Zn4SeS3 (P-43m) by MACE-MPA-0 (machine-learned potential) → mean atomic volume 21 Å3/atom
Tl3SbS3 (R3m), P substituting for S, 1 in 12 by PBEsol (remark: doubtful: the moment doesn't fit the electron count, so bands are partly filled on this k-mesh) → calculated widest band gap in the vicinity of the Fermi level 0.833 eV, calculated electronic gap between occupied and empty levels 0.000 eV; vs experimental value: undoped Tl3SbS3 (R3m): band gap 1.48 eV (direct)
NbTiO4 (I-4m2), (100) surface, 7.9 Å film by SevenNet-0 (machine-learned potential) → surface formation energy 0.6 J/m^2
Nb2C (P-3m1), (11-20) face, 4.7 Å thin film by PBE → surface formation energy 2.9 J/m^2
B3Al2As5 (C2) by PET-MAD-S 1.6 (machine-learned potential) → mean atomic volume 17 Å3/atom
SiC (I-4m2), ε_biaxial = +1%, strain plane (001) by r²SCAN+D4 → calculated widest band gap in the vicinity of the Fermi level 1.574 eV, calculated electronic gap between occupied and empty levels 1.574 eV; vs experimental value: unstrained SiC (α, P63mc): band gap 3.03 eV (0 K)
Sc2SnO5, thin (001)-oriented layer, about 10 Å thick, orientation given in the ordered crystal's axes, with selenium in place of the outermost oxygen by PBE (remark: doubtful: so small a gap may close between the k-points) → calculated band gap Eg 0.0 eV
Fe2Ni (P-3m1) by EAM (force field) → mean atomic volume 12 Å3/atom
AgAuPdSn (Pmn21) by PET-OMat-S (machine-learned potential) → mean atomic volume 18 Å3/atom
TaW, (100) film, about 8 Å thick, with Ti for the outermost Ta by r2SCAN → calculated band gap Eg 0.0 eV
Li2PdH4 (I4/mmm), (101) face, 14.7 Å thin film by PBE → calculated lowest direct bandgap 1.805 eV
CeCu2SiGe (I4mm) by PBEsol → net spin moment 0.0 Bohr magnetons per atom
Co2PBr (P-6m2), (11-20) face, 8.1 Å thin film by PBEsol (remark: doubtful: it includes the strain energy of another functional's geometry) → surface formation energy 1.1 J/m^2
Zr3HfO8 (Amm2), V_O^0 defect (site 6 of 6), 24-atom simulation cell, with respect to the elemental phases by MACE-MPA-0 (machine-learned potential) → defect formation energy 5.7 eV
WMoO6 (Pmc21), 2D sheet, 1-layer-thick film by PBE (remark: doubtful) → ionization energy 8.8 eV
rock-salt CsCl (Fm-3m), (001) face, 6.9 Å thin film by PBEsol → conduction band minimum below the vacuum level 1.1 eV
Sn3SeS2O3, 2D sheet by PBEsol → mixing energy relative to isostructural Sn3Se4S2 and Sn3S2O4 sheets 44.48 meV/atom
NbMo2TaS8 (P-6m2), H_i^0 defect, 36 atoms/cell by PBE+D3(BJ) → density of states N(E) averaged over approximately EF ± 0.4 eV 0.282 states/eV per atom
W3MoSe4Te4 (Cm), V_W^0 defect (next to 5 Se and 1 Te), 24-atom simulation cell, with respect to the elemental phases by PET-OMat-S+D3(BJ) (machine-learned potential) → defect formation energy 3.9 eV
Pb2SSe (R-3m), P_S defect, +1.5% (0001) biaxial strain ({111} of the parent cubic lattice), 25% P-doped by r2SCAN → calculated electronic gap between occupied and empty levels 0.000 eV
rock-salt LiCl (Fm-3m), (110) face, 9.0 Å thin film by MS2 → calculated lowest direct bandgap 5.543 eV; vs experimental value: bulk LiCl (Fm-3m): band gap 9.5 eV (approximate, exciton absorption not clearly separated, optical absorption)
Ag2O, thin (111)-oriented layer, t ≈ 8 Å, outermost O atoms replaced with S by HSE06@PBE → calculated band gap Eg 2.1 eV
VCoSi (F-43m), Fe_Co defect, on 1 of 16 sublattice sites by r2SCAN → energy of substitution 1.2 eV
Ge2TeSe, 2D sheet by LDA → conduction band minimum below the vacuum level 3.5 eV